Simulation summary

Compound  Symmetry  System  Theory  Enthalpy of formation [eV atom⁻¹]
arsenopyrite-type RuSbS  -  -  r2SCAN+rVV10  -0.55
Fe4Rh  I4/m  -  DFT-r2SCAN  -0.12
MnZrO₄  #109  -  DFT-r2SCAN  -2.76
ZnNi2O4  I41/amd  -  r2SCAN+U  -1.22
Bi  R-3c  no spin  r2SCAN+rVV10  0.13
CuAu₂GeP₂  #166  -  r2SCAN+rVV10  0.05
Sr₄Y₂(Se₂)(P₂Se₆)Se₄  #2  -  DFT-r2SCAN  -1.50
K3SrF5  P21/c  -  DFT-r2SCAN  -3.34
Mo₅N₄  #62  spin-restricted  DFT-r2SCAN  -0.46
half-Heusler LiBeN  -  -  DFT-r2SCAN  -0.83
Al₆Ge  #38  -  DFT-r2SCAN  0.03
CuAlSn2  P21  -  DFT-r2SCAN  -0.06
WBeB  #63  -  DFT-r2SCAN  -0.01
Mo₃B₂N₆  #63  spin-restricted  DFT-r2SCAN  -0.58
In₂Al  #11  -  DFT-r2SCAN  0.02
NiTiTe₄  #10  -  r2SCAN+rVV10  -0.40
Ba₂OsC₂  #164  -  DFT-r2SCAN  0.03
Hf₆Nb₂Mn₁₁  #187  -  DFT-r2SCAN  -0.10
Mg₂ZrO₃  #164  -  DFT-r2SCAN  -2.86
MgZrIrAl  #216  -  DFT-r2SCAN  -0.73
TiFe₂Ir₃  #164  -  DFT-r2SCAN  -0.42
Zn3MoO5  P1  -  DFT-r2SCAN  -1.73
BaNi2Fe2N4  Pm  -  DFT-r2SCAN  -0.27
BNO4  P212121  -  r2SCAN+rVV10  -1.15
Ta3MoNi8Ga4  Pm-3m  -  DFT-r2SCAN  -0.29
NdRu₂O₅  #55  -  DFT-r2SCAN  -1.85
MoGa₄  #65  -  DFT-r2SCAN  0.18
PtRh2Se5  C2/m  -  r2SCAN+rVV10  -0.47
Mn₂SnSiO₆  #24  -  r2SCAN+U+rVV10  -2.34
WRuIr₂Pt  #11  -  DFT-r2SCAN  -0.20
Cr₂RuS₅  #9  -  r2SCAN+rVV10  -0.73
MgSi₂Se₅  #12  -  r2SCAN+rVV10  -0.69